Simulation summary

We ran GGA-PBEsol on a neutral missing Ti atom (site 2 of 2) in WTi3O8 (C2/m) (36-atom cell, chemical potentials of the pure elements) (remark: doubtful) and found that its formation energy is 3.99 eV.